First-principles data

ωB97M-V/SMD//B3LYP-D4 gives Si–Ge bond scission in aqueous Si(GeH₃)(OH)₂-GeH₃, a molecular model of SiGe, by H2O with the aid of HF (3 more waters included explicitly, 1 mol dm⁻³ etchant, proceeds directly with no adduct) (remark: this method missed its lab check; ωB97M-V's barriers for Ge and SiGe are far above those from measured etch rates) a gas-phase electronic part of the Gibbs energy barrier at 25 °C of 32.4 kJ/mol, a continuum solvation part of the Gibbs energy barrier at 25 °C of -8.5 kJ/mol, a zero-point part of the Gibbs energy barrier at 25 °C of 4.6 kJ/mol, a thermal enthalpy part of the Gibbs energy barrier at 25 °C of -3.9 kJ/mol and an entropic (-TΔS) part of the Gibbs energy barrier at 25 °C of 61.2 kJ/mol.

ωB97M-V/SMD//B3LYP-D4 gives the aqueous cleavage of the Si-O bond of Si(C3H7)(OH)2-OSiH3 (a cluster model of a low-k film or a silane's monolayer) by acid hydrolysis with H3O⁺ (3 further explicit waters, etchant at 1 mol/L, associative path) (remark: this method missed its lab check; probably too high, as the hydronium must stay beside the bond) a gas-phase electronic part of the Gibbs energy barrier at 25 °C of -22.6 kJ/mol, a continuum solvation part of the Gibbs energy barrier at 25 °C of 47.2 kJ/mol, a zero-point part of the Gibbs energy barrier at 25 °C of 5.9 kJ/mol, a thermal enthalpy part of the Gibbs energy barrier at 25 °C of -4.8 kJ/mol and an entropic (-TΔS) part of the Gibbs energy barrier at 25 °C of 63.6 kJ/mol.

ωB97M-V/SMD//B3LYP-D4 predicts that the aqueous cleavage of the Si-O bond of Si(CH3)3-OSi(OH)3 (a cluster model of a silylated oxide or low-k film) by OH⁻ with N(CH3)4⁺ (associative mechanism, 3 additional explicit waters, preformed etchant complex at 1 mol/L) (remark: this method missed its lab check) has a gas-phase electronic part of the Gibbs energy barrier at 25 °C of 158.5 kJ/mol, a continuum solvation part of the Gibbs energy barrier at 25 °C of -66.1 kJ/mol, a zero-point part of the Gibbs energy barrier at 25 °C of -7.8 kJ/mol, a thermal enthalpy part of the Gibbs energy barrier at 25 °C of 0.2 kJ/mol and an entropic (-TΔS) part of the Gibbs energy barrier at 25 °C of -0.7 kJ/mol.

ωB97M-V/SMD//B3LYP-D4 predicts that the Si-O bond-breaking step for hydrogen silsesquioxane (cluster model SiH(OH)₂-OSiH₃) reacting with H₃PO₄ in water (3 additional explicit water molecules, 1 M etchant, associative mechanism) (remark: this method missed its lab check) has a gas-phase electronic part of the Gibbs energy barrier at 25 °C of -74.2 kJ/mol, a continuum solvation part of the Gibbs energy barrier at 25 °C of 81.7 kJ/mol, a zero-point part of the Gibbs energy barrier at 25 °C of 3.6 kJ/mol, a thermal enthalpy part of the Gibbs energy barrier at 25 °C of -6.1 kJ/mol and an entropic (-TΔS) part of the Gibbs energy barrier at 25 °C of 66.2 kJ/mol.

ωB97M-V/SMD//B3LYP-D4 predicts that hydrolysis of the Si–N bond in the silicon nitride cluster model Si(NH₂)F₂-N(SiH₃)₂ by water in aqueous solution (pure water, 3 explicit water molecules added, via the associative pathway) (remark: this method missed its lab check; probably overstates the barrier, as another protonated group would leave first; ωB97M-V's Si-N barriers are far below those from measured etch rates) has a gas-phase electronic part of the Gibbs energy barrier at 25 °C of 57.4 kJ/mol, a continuum solvation part of the Gibbs energy barrier at 25 °C of -4.2 kJ/mol, a zero-point part of the Gibbs energy barrier at 25 °C of -10.4 kJ/mol, a thermal enthalpy part of the Gibbs energy barrier at 25 °C of -6.5 kJ/mol and an entropic (-TΔS) part of the Gibbs energy barrier at 25 °C of 15.0 kJ/mol.

ωB97M-V/SMD//B3LYP-D4 predicts that germanium–fluorine bond rupture by water in [GeF₄–F]⁻(aq) (pure water, 3 explicit water molecules added, via the associative pathway) (remark: this method missed its lab check) has a gas-phase electronic part of the Gibbs energy barrier at 25 °C of 12.1 kJ/mol, a continuum solvation part of the Gibbs energy barrier at 25 °C of 52.6 kJ/mol, a zero-point part of the Gibbs energy barrier at 25 °C of -4.5 kJ/mol, a thermal enthalpy part of the Gibbs energy barrier at 25 °C of -1.7 kJ/mol and an entropic (-TΔS) part of the Gibbs energy barrier at 25 °C of 3.1 kJ/mol.

ωB97M-V/SMD//B3LYP-D4 predicts that Si–O bond scission in aqueous SiF₃-OSi(OH)₃, a molecular model of SiO₂, by H2O with the aid of H₃PO₄ (3 additional explicit water molecules, 1 M etchant, associative mechanism) (remark: this method missed its lab check) has a gas-phase electronic part of the Gibbs energy barrier at 25 °C of -14.9 kJ/mol, a continuum solvation part of the Gibbs energy barrier at 25 °C of -20.1 kJ/mol, a zero-point part of the Gibbs energy barrier at 25 °C of 11.6 kJ/mol, a thermal enthalpy part of the Gibbs energy barrier at 25 °C of -5.0 kJ/mol and an entropic (-TΔS) part of the Gibbs energy barrier at 25 °C of 68.2 kJ/mol.

ωB97M-V/SMD//B3LYP-D4 predicts that the aqueous cleavage of the Ge-O bond of Ge(OH)2F-OGe(OH)3 (a cluster model of GeO2) by HCl (3 further explicit waters, etchant at 1 mol/L, its parts already together, associative path) (remark: this method missed its lab check) has a gas-phase electronic part of the Gibbs energy barrier at 25 °C of -140.9 kJ/mol, a continuum solvation part of the Gibbs energy barrier at 25 °C of 94.8 kJ/mol, a zero-point part of the Gibbs energy barrier at 25 °C of 13.9 kJ/mol, a thermal enthalpy part of the Gibbs energy barrier at 25 °C of -1.2 kJ/mol and an entropic (-TΔS) part of the Gibbs energy barrier at 25 °C of 59.0 kJ/mol.

ωB97M-V/SMD//B3LYP-D4 gives aqueous silicon–hydrogen bond oxidation in the SiH(GeH₃)₂–H cluster model of SiGe with H₂O₂ as the oxidant (stepwise oxidation mechanism, 3 additional explicit waters, etchant concentration 1 mol/L) (remark: this method missed its lab check) a gas-phase electronic part of the Gibbs energy barrier at 25 °C of 79.9 kJ/mol, a continuum solvation part of the Gibbs energy barrier at 25 °C of 20.0 kJ/mol, a zero-point part of the Gibbs energy barrier at 25 °C of -4.3 kJ/mol, a thermal enthalpy part of the Gibbs energy barrier at 25 °C of 1.3 kJ/mol and an entropic (-TΔS) part of the Gibbs energy barrier at 25 °C of 48.6 kJ/mol.

ωB97M-V/SMD//B3LYP-D4 predicts that OH⁻-induced indium–nitrogen bond scission in [In(OH)₃–NH₂]⁻(aq) (a molecular model of InN under basic conditions) (1 M etchant, +3 explicit H2O, hydrolytic cleavage) (remark: this method missed its lab check; continuum solvation is poor at so high a charge; the metal has fewer neighbors than in many solids, so may react far more easily than its film; the metal may hold too few waters; ωB97M-V's barriers on metals are below measured ones) has a gas-phase electronic part of the Gibbs energy barrier at 25 °C of 18.1 kJ/mol, a continuum solvation part of the Gibbs energy barrier at 25 °C of 6.2 kJ/mol, a zero-point part of the Gibbs energy barrier at 25 °C of -1.5 kJ/mol, a thermal enthalpy part of the Gibbs energy barrier at 25 °C of -0.3 kJ/mol and an entropic (-TΔS) part of the Gibbs energy barrier at 25 °C of -0.3 kJ/mol.

ωB97M-V/SMD//B3LYP-D4 gives Si–N bond cleavage in Si(NHSiH₃)(OH)₂-NHSiH₃ (silicon nitride cluster model) via acid hydrolysis with aqueous H₃O⁺ (3 additional explicit water molecules, 1 M etchant, associative mechanism) (remark: this method missed its lab check; ωB97M-V's Si-N barriers are far below those from measured etch rates) a gas-phase electronic part of the Gibbs energy barrier at 25 °C of -92.0 kJ/mol, a continuum solvation part of the Gibbs energy barrier at 25 °C of 43.8 kJ/mol, a zero-point part of the Gibbs energy barrier at 25 °C of 27.8 kJ/mol, a thermal enthalpy part of the Gibbs energy barrier at 25 °C of -10.1 kJ/mol and an entropic (-TΔS) part of the Gibbs energy barrier at 25 °C of 77.0 kJ/mol.

ωB97M-V/SMD//B3LYP-D4 predicts that water-induced Ga–As bond scission in aqueous Ga(OH)₂(H₂O)-AsH₂ (a molecular model of GaAs) (no further explicit waters, etchant at 1 mol/L, hydrolysis) (remark: this method missed its lab check; the metal has fewer neighbors than in many solids, so may react far more easily than its film; the metal may hold too few waters; ωB97M-V's barriers on metals are below measured ones) has a gas-phase electronic part of the Gibbs energy barrier at 25 °C of 63.1 kJ/mol, a continuum solvation part of the Gibbs energy barrier at 25 °C of 9.3 kJ/mol, a zero-point part of the Gibbs energy barrier at 25 °C of -3.3 kJ/mol, a thermal enthalpy part of the Gibbs energy barrier at 25 °C of -4.8 kJ/mol and an entropic (-TΔS) part of the Gibbs energy barrier at 25 °C of 33.7 kJ/mol.

ωB97M-V/SMD//B3LYP-D4 gives the reaction of NH₂OH, via its O atom, with the MoO₃ cluster model MoO₂(OH)-OMoO₂OH that breaks the Mo–O bond in aqueous solution (3 additional explicit water molecules, 1 M etchant, pathway in which the metal first binds the incoming group) (remark: this method missed its lab check; rough, as its top isn't a saddle; the metal has fewer neighbors than in many solids, so may react far more easily than its film; the metal may hold too few waters; ωB97M-V's barriers on metals are below measured ones; forms with a further bridge, which can be much lower, were left out) a gas-phase electronic part of the Gibbs energy barrier at 25 °C of 24.6 kJ/mol, a continuum solvation part of the Gibbs energy barrier at 25 °C of 21.2 kJ/mol, a zero-point part of the Gibbs energy barrier at 25 °C of -2.8 kJ/mol, a thermal enthalpy part of the Gibbs energy barrier at 25 °C of -0.3 kJ/mol and an entropic (-TΔS) part of the Gibbs energy barrier at 25 °C of 0.7 kJ/mol.

ωB97M-V/SMD//B3LYP-D4 predicts that the aqueous cleavage of the Ge-Si bond of GeHF2-SiH3 (a cluster model of SiGe) by OH⁻ (3 further explicit waters, etchant at 1 mol/L, associative path) (remark: this method missed its lab check; rough, as its top isn't a saddle; ωB97M-V's barriers for Ge and SiGe are far above those from measured etch rates) has a gas-phase electronic part of the Gibbs energy barrier at 25 °C of 134.9 kJ/mol, a continuum solvation part of the Gibbs energy barrier at 25 °C of 10.6 kJ/mol, a zero-point part of the Gibbs energy barrier at 25 °C of -10.5 kJ/mol, a thermal enthalpy part of the Gibbs energy barrier at 25 °C of -0.8 kJ/mol and an entropic (-TΔS) part of the Gibbs energy barrier at 25 °C of -2.6 kJ/mol.

ωB97M-V/SMD//B3LYP-D4 gives Si–O bond cleavage in Si(OSiH₃)₂(OH)-OSiH₃ (SiO₂ cluster model) by HO₂⁻ in aqueous solution with the anion's O–O bond left intact (3 additional explicit water molecules, 1 M etchant, associative mechanism) (remark: this method missed its lab check) a gas-phase electronic part of the Gibbs energy barrier at 25 °C of 34.3 kJ/mol, a continuum solvation part of the Gibbs energy barrier at 25 °C of 21.3 kJ/mol, a zero-point part of the Gibbs energy barrier at 25 °C of 1.7 kJ/mol, a thermal enthalpy part of the Gibbs energy barrier at 25 °C of -5.4 kJ/mol and an entropic (-TΔS) part of the Gibbs energy barrier at 25 °C of 13.9 kJ/mol.

ωB97M-V/SMD//B3LYP-D4 predicts that attack by two HF(aq) on the SiN_x model cluster Si(NHSiH₃)₂F-NHSiH₃ with rupture of the Si–N bond (associative mechanism, 3 additional explicit waters, preformed etchant complex at 1 mol/L) (remark: this method missed its lab check; ωB97M-V's Si-N barriers are far below those from measured etch rates) has a gas-phase electronic part of the Gibbs energy barrier at 25 °C of -17.6 kJ/mol, a continuum solvation part of the Gibbs energy barrier at 25 °C of 1.0 kJ/mol, a zero-point part of the Gibbs energy barrier at 25 °C of 8.1 kJ/mol, a thermal enthalpy part of the Gibbs energy barrier at 25 °C of 2.0 kJ/mol and an entropic (-TΔS) part of the Gibbs energy barrier at 25 °C of 51.4 kJ/mol.

ωB97M-V/SMD//B3LYP-D4 predicts that the wet-etch step in which aqueous F⁻ breaks the Zr-N bond of Zr(OH)₃-NHZr(OH)₃ (a surface cluster model of surface-oxidized zirconium nitride) (3 additional explicit water molecules, 1 M etchant, pathway in which the metal first binds the incoming group) (remark: this method missed its lab check; the metal has fewer neighbors than in many solids, so may react far more easily than its film; the metal may hold too few waters; ωB97M-V's barriers on metals are below measured ones; forms with a further bridge, which can be much lower, were left out) has a gas-phase electronic part of the Gibbs energy barrier at 25 °C of 60.5 kJ/mol, a continuum solvation part of the Gibbs energy barrier at 25 °C of -8.4 kJ/mol, a zero-point part of the Gibbs energy barrier at 25 °C of 2.9 kJ/mol, a thermal enthalpy part of the Gibbs energy barrier at 25 °C of -3.6 kJ/mol and an entropic (-TΔS) part of the Gibbs energy barrier at 25 °C of 6.9 kJ/mol.

ωB97M-V/SMD//B3LYP-D4 gives the Si-N cleavage reaction in silicon nitride wet etching by aqueous H₂PO₄⁻ (model cluster SiF₃-N(SiH₃)₂) (3 additional explicit water molecules, 1 M etchant, associative mechanism) (remark: this method missed its lab check; another path, with a much lower barrier, may be taken instead; ωB97M-V's Si-N barriers are far below those from measured etch rates) a gas-phase electronic part of the Gibbs energy barrier at 25 °C of -82.6 kJ/mol, a continuum solvation part of the Gibbs energy barrier at 25 °C of 52.3 kJ/mol, a zero-point part of the Gibbs energy barrier at 25 °C of 7.1 kJ/mol, a thermal enthalpy part of the Gibbs energy barrier at 25 °C of -0.1 kJ/mol and an entropic (-TΔS) part of the Gibbs energy barrier at 25 °C of 57.5 kJ/mol.

ωB97M-V/SMD//B3LYP-D4 predicts that the aqueous cleavage of the Si-O bond of Si(OH)3-OGa(OH)2(H2O) (a cluster model of a silicate of Ga) by HF (3 further explicit waters, etchant at 1 mol/L, associative path) (remark: this method missed its lab check; the metal has fewer neighbors than in many solids, so may react far more easily than its film; the metal may hold too few waters; forms with a further bridge, which can be much lower, were left out) has a gas-phase electronic part of the Gibbs energy barrier at 25 °C of 52.4 kJ/mol, a continuum solvation part of the Gibbs energy barrier at 25 °C of -2.9 kJ/mol, a zero-point part of the Gibbs energy barrier at 25 °C of -4.5 kJ/mol, a thermal enthalpy part of the Gibbs energy barrier at 25 °C of -3.9 kJ/mol and an entropic (-TΔS) part of the Gibbs energy barrier at 25 °C of 8.6 kJ/mol.

ωB97M-V/SMD//B3LYP-D4 gives SiH₂(GeH₃)-H + HF (Si-H cleavage in water, SiGe cluster model) (3 additional explicit water molecules, 1 M etchant, associative mechanism) (remark: this method missed its lab check) a gas-phase electronic part of the Gibbs energy barrier at 25 °C of 81.9 kJ/mol, a continuum solvation part of the Gibbs energy barrier at 25 °C of -37.5 kJ/mol, a zero-point part of the Gibbs energy barrier at 25 °C of -4.4 kJ/mol, a thermal enthalpy part of the Gibbs energy barrier at 25 °C of 2.4 kJ/mol and an entropic (-TΔS) part of the Gibbs energy barrier at 25 °C of 40.9 kJ/mol.

ωB97M-V/SMD//B3LYP-D4 predicts that the aqueous-phase reaction of OH⁻ with Si(SiH₃)F₂-SiH₃ (Si cluster model) that breaks the Si-Si bond (3 additional explicit water molecules, 1 M etchant, associative mechanism) (remark: this method missed its lab check) has a gas-phase electronic part of the Gibbs energy barrier at 25 °C of 43.7 kJ/mol, a continuum solvation part of the Gibbs energy barrier at 25 °C of 2.5 kJ/mol, a zero-point part of the Gibbs energy barrier at 25 °C of -4.0 kJ/mol, a thermal enthalpy part of the Gibbs energy barrier at 25 °C of -1.8 kJ/mol and an entropic (-TΔS) part of the Gibbs energy barrier at 25 °C of 3.0 kJ/mol.

ωB97M-V/SMD//B3LYP-D4 gives Ge–O bond cleavage in Ge(OGeH₃)(OH)₂-OGeH₃ (a cluster model of GeO₂) by H₂O₂ in aqueous solution with the reagent's O–O bond left intact (3 additional explicit water molecules, 1 M etchant, associative mechanism) (remark: this method missed its lab check; a lower path may exist) a gas-phase electronic part of the Gibbs energy barrier at 25 °C of -26.3 kJ/mol, a continuum solvation part of the Gibbs energy barrier at 25 °C of 37.9 kJ/mol, a zero-point part of the Gibbs energy barrier at 25 °C of 1.6 kJ/mol, a thermal enthalpy part of the Gibbs energy barrier at 25 °C of -6.6 kJ/mol and an entropic (-TΔS) part of the Gibbs energy barrier at 25 °C of 69.5 kJ/mol.

ωB97M-V/SMD//B3LYP-D4 gives the aqueous-phase reaction of OH⁻/N(CH₃)₄⁺ with the low-k OSG model cluster Si(OH)₃–CH₃ that breaks the Si–C bond (associative mechanism, 3 additional explicit waters, preformed etchant complex at 1 mol/L) (remark: this method missed its lab check; B3LYP-D4 and ωB97M-V disagree, so the saddle may be misplaced) a gas-phase electronic part of the Gibbs energy barrier at 25 °C of 139.9 kJ/mol, a continuum solvation part of the Gibbs energy barrier at 25 °C of -13.7 kJ/mol, a zero-point part of the Gibbs energy barrier at 25 °C of -3.1 kJ/mol, a thermal enthalpy part of the Gibbs energy barrier at 25 °C of -1.6 kJ/mol and an entropic (-TΔS) part of the Gibbs energy barrier at 25 °C of 3.7 kJ/mol.

ωB97M-V/SMD//B3LYP-D4 predicts that the aqueous cleavage of the In-O bond of In(OH)2(H2O)-OGa(OH)2(H2O) (a cluster model of an oxide of In, Ga, Zn or Sn, such as IGZO or ITO) by oxalic acid (3 additional explicit water molecules, 1 M etchant, pathway in which the metal first binds the incoming group) (remark: this method missed its lab check; the metal has fewer neighbors than in many solids, so may react far more easily than its film; the metal may hold too few waters; ωB97M-V's barriers on metals are below measured ones; forms with a further bridge, which can be much lower, were left out) has a gas-phase electronic part of the Gibbs energy barrier at 25 °C of 128.6 kJ/mol, a continuum solvation part of the Gibbs energy barrier at 25 °C of -64.5 kJ/mol, a zero-point part of the Gibbs energy barrier at 25 °C of 2.3 kJ/mol, a thermal enthalpy part of the Gibbs energy barrier at 25 °C of -4.8 kJ/mol and an entropic (-TΔS) part of the Gibbs energy barrier at 25 °C of 10.2 kJ/mol.

ωB97M-V/SMD//B3LYP-D4 gives the aqueous cleavage of the Si-N bond of SiF3-NHSiH3 (a cluster model of silicon nitride) by water (helped by NH4⁺) (3 additional explicit water molecules, 1 M etchant, associative mechanism) (remark: this method missed its lab check; ωB97M-V's Si-N barriers are far below those from measured etch rates) a gas-phase electronic part of the Gibbs energy barrier at 25 °C of 15.4 kJ/mol, a continuum solvation part of the Gibbs energy barrier at 25 °C of -43.9 kJ/mol, a zero-point part of the Gibbs energy barrier at 25 °C of 8.1 kJ/mol, a thermal enthalpy part of the Gibbs energy barrier at 25 °C of 0.0 kJ/mol and an entropic (-TΔS) part of the Gibbs energy barrier at 25 °C of 51.9 kJ/mol.

ωB97M-V/SMD//B3LYP-D4 gives the Si etch reaction in which HF₂⁻(aq) accompanied by NH₄⁺(aq) cleaves the Si-Si bond of the model cluster SiH₂(SiH₃)-SiH₃ (associative mechanism, 3 additional explicit waters, preformed etchant complex at 1 mol/L) (remark: this method missed its lab check) a gas-phase electronic part of the Gibbs energy barrier at 25 °C of 67.0 kJ/mol, a continuum solvation part of the Gibbs energy barrier at 25 °C of -15.2 kJ/mol, a zero-point part of the Gibbs energy barrier at 25 °C of 3.4 kJ/mol, a thermal enthalpy part of the Gibbs energy barrier at 25 °C of 4.0 kJ/mol and an entropic (-TΔS) part of the Gibbs energy barrier at 25 °C of 42.2 kJ/mol.

ωB97M-V/SMD//B3LYP-D4 predicts that the aqueous cleavage of the Si-O bond of Si(OH)3-OH by NH2OH (by its O) (3 additional explicit water molecules, 1 M etchant, associative mechanism) (remark: this method missed its lab check) has a gas-phase electronic part of the Gibbs energy barrier at 25 °C of 0.6 kJ/mol, a continuum solvation part of the Gibbs energy barrier at 25 °C of 13.7 kJ/mol, a zero-point part of the Gibbs energy barrier at 25 °C of 5.3 kJ/mol, a thermal enthalpy part of the Gibbs energy barrier at 25 °C of -3.5 kJ/mol and an entropic (-TΔS) part of the Gibbs energy barrier at 25 °C of 59.0 kJ/mol.

ωB97M-V/SMD//B3LYP-D4 gives the aqueous cleavage of the Si-Si bond of Si(SiH3)(OH)2-SiH3 (a cluster model of silicon) by acid hydrolysis with H3O⁺ (3 further explicit waters, etchant at 1 mol/L, direct path with no adduct) (remark: this method missed its lab check; probably too high, as the hydronium must stay beside the bond) a gas-phase electronic part of the Gibbs energy barrier at 25 °C of 223.4 kJ/mol, a continuum solvation part of the Gibbs energy barrier at 25 °C of -154.0 kJ/mol, a zero-point part of the Gibbs energy barrier at 25 °C of 8.4 kJ/mol, a thermal enthalpy part of the Gibbs energy barrier at 25 °C of -5.8 kJ/mol and an entropic (-TΔS) part of the Gibbs energy barrier at 25 °C of 63.9 kJ/mol.

ωB97M-V/SMD//B3LYP-D4 gives the wet-etch step in which aqueous Cl⁻ breaks the Ti-N bond of Ti(OH)₃-NHTi(OH)₃ (a surface cluster model of surface-oxidized titanium nitride) (3 additional explicit water molecules, 1 M etchant, pathway in which the metal first binds the incoming group) (remark: this method missed its lab check; a lower path may exist; the metal has fewer neighbors than in many solids, so may react far more easily than its film; the metal may hold too few waters; ωB97M-V's barriers on metals are below measured ones; forms with a further bridge, which can be much lower, were left out) a gas-phase electronic part of the Gibbs energy barrier at 25 °C of 153.7 kJ/mol, a continuum solvation part of the Gibbs energy barrier at 25 °C of -1.9 kJ/mol, a zero-point part of the Gibbs energy barrier at 25 °C of -31.4 kJ/mol, a thermal enthalpy part of the Gibbs energy barrier at 25 °C of 4.7 kJ/mol and an entropic (-TΔS) part of the Gibbs energy barrier at 25 °C of -9.1 kJ/mol.

ωB97M-V/SMD//B3LYP-D4 gives the attack of HF(aq) that breaks the Si–N bond of SiF₃-NH₂ (a cluster representing silicon nitride) (3 additional explicit water molecules, 1 M etchant, associative mechanism) (remark: this method missed its lab check; ωB97M-V's Si-N barriers are far below those from measured etch rates) a gas-phase electronic part of the Gibbs energy barrier at 25 °C of 92.7 kJ/mol, a continuum solvation part of the Gibbs energy barrier at 25 °C of -9.2 kJ/mol, a zero-point part of the Gibbs energy barrier at 25 °C of -9.8 kJ/mol, a thermal enthalpy part of the Gibbs energy barrier at 25 °C of -0.6 kJ/mol and an entropic (-TΔS) part of the Gibbs energy barrier at 25 °C of -0.2 kJ/mol.

ωB97M-V/SMD//B3LYP-D4 predicts that Ge–H oxidation in Ge(SiH₃)(OH)₂–H (SiGe model cluster) by HO₂⁻(aq) (concerted oxidation with 3 additional explicit waters, etchant concentration 1 mol L⁻¹) (remark: this method missed its lab check; probably too high, as this functional overestimates saddles with a long O-O bond; ωB97M-V's barriers for Ge and SiGe are far above those from measured etch rates) has a gas-phase electronic part of the Gibbs energy barrier at 25 °C of -24.8 kJ/mol, a continuum solvation part of the Gibbs energy barrier at 25 °C of 70.3 kJ/mol, a zero-point part of the Gibbs energy barrier at 25 °C of 3.0 kJ/mol, a thermal enthalpy part of the Gibbs energy barrier at 25 °C of 0.0 kJ/mol and an entropic (-TΔS) part of the Gibbs energy barrier at 25 °C of 52.3 kJ/mol.

ωB97M-V/SMD//B3LYP-D4 gives the aqueous cleavage of the Si-N bond of Si(OSiH3)2(NH2)-NHSiH3 (a cluster model of silicon oxynitride) by HF with H3O⁺ (3 further explicit waters, etchant at 1 mol/L, its parts already together, associative path) (remark: this method missed its lab check; probably overstates the barrier, as another protonated group would leave first; another path, with a much lower barrier, may be taken instead; ωB97M-V's Si-N barriers are far below those from measured etch rates) a gas-phase electronic part of the Gibbs energy barrier at 25 °C of 45.1 kJ/mol, a continuum solvation part of the Gibbs energy barrier at 25 °C of 1.6 kJ/mol, a zero-point part of the Gibbs energy barrier at 25 °C of -10.0 kJ/mol, a thermal enthalpy part of the Gibbs energy barrier at 25 °C of 2.4 kJ/mol and an entropic (-TΔS) part of the Gibbs energy barrier at 25 °C of -7.6 kJ/mol.